Simulation summary

HfRu3Si4 (space group Pm)
functional: PBEsol
volume: 14.9 Å³/atom

Ti5Ni3 (space group Im-3m)
functional: r2SCAN
volume: 14.0 Å³/atom